Calculated properties

Mg(0001) [P6₃/mmc]/Ca₃PN(110) [Pm3̄m] / r2SCAN+rVV10 (remark: this method failed a lab check: work of separation) / work of separation: 0.837 J/m²
SnTe(100) [Fm3̄m]/GeS(100) [Pnma] heterointerface / r2SCAN+rVV10 with HSE06 band edges / valence offset (film less substrate): 1.10 eV / conduction offset (film less substrate): -0.334 eV
I4/mmm BaO2(001) on Fddd Sc2S3(001) / r2SCAN+rVV10 with HSE06 band edges / valence offset (film less substrate): -1.29 eV / conduction offset (film less substrate): 0.631 eV
Cu₅Au [Cmmm] / r²SCAN / density: 11.38 g/cm³ / energy above competing phases: 8 meV/atom / cohesive energy: 3.84 eV/atom / states at Fermi level: 0.30 per eV per atom
4H-SiC covered by a-Hf₀.₆Ga₀.₄O₁.₈ / r²SCAN (remark: a learned potential made the glass) / insulator density: 7.43 g/cm³ / insulator's optical permittivity: 3.79
Au(110) [Fm3̄m]/Cu₂MgSiS₄(010) [Pmn2₁] contact / r2SCAN+rVV10 with HSE06 band edges (remark: this method failed a lab check: a barrier's change between two metals on one substrate) / electron barrier: 1.88 eV / hole barrier: 1.22 eV
interface of In₀.₇₅Ga₀.₂₅As with GaAs₀.₃₁₂₅Sb₀.₆₈₇₅ on a (001) InP substrate / HSE06+SOC / electron barrier from the first layer into the second: 0.700 eV / hole barrier from the first layer into the second: -0.496 eV / calculated first layer's gap: 0.448 eV / calculated second layer's gap: 0.652 eV
W(110) [Pm3̄n]/NbN(101̄0) [P6̄m2] / r2SCAN+rVV10 / work of separation: 4.20 J/m² / shortest distance across: 1.94 Å / contact potential: -0.872 eV
Pa-3 PdSb2(110) on Fm-3m UN2(110) / r2SCAN+rVV10 / shortest distance across: 2.07 Å / interface dipole: 1.07 eV
SiB₃(110) [Imma]/AlGaAs₂(100) [P4̄m2] [zincblende (110)] heterointerface / r2SCAN+rVV10 with HSE06 band edges / valence offset (film less substrate): -0.667 eV / conduction offset (film less substrate): -0.228 eV
Hf₂Si(001) [I4/mcm]/GaP(110) [F4̄3m] / r2SCAN+rVV10 / shortest distance across: 2.50 Å / interface dipole: -0.398 eV
BN(110) [F4̄3m]/AlSb(110) [F4̄3m] / r2SCAN+rVV10 / work of separation: 0.416 J/m² / shortest distance across: 2.08 Å / interface dipole: 0.309 eV
W(100) [Im3̄m]/CaO(100) [Fm3̄m] contact / r2SCAN+rVV10 with HSE06 band edges (remark: this method failed a lab check: a barrier's change between two metals on one substrate) / electron barrier: 1.09 eV / hole barrier: 4.22 eV
interface of GaAs with GaAs₀.₆₂₅Sb₀.₃₇₅ on a (001) GaAs substrate / HSE06+SOC / electron barrier from the first layer into the second: 0.103 eV / hole barrier from the first layer into the second: -0.549 eV / calculated first layer's gap: 1.30 eV / calculated second layer's gap: 0.859 eV
FeP₂(010) [Pnnm]/Sr₃V₂O₈(0001) [R3̄m] heterointerface / r2SCAN+rVV10 with HSE06 band edges / valence offset (film less substrate): -0.326 eV / conduction offset (film less substrate): -3.94 eV
1L-SnO/1L-WTe₂ / r2SCAN+rVV10 / binding energy: 13.1 meV/Å² / spacing: 3.96 Å / interface dipole: -0.000932 eV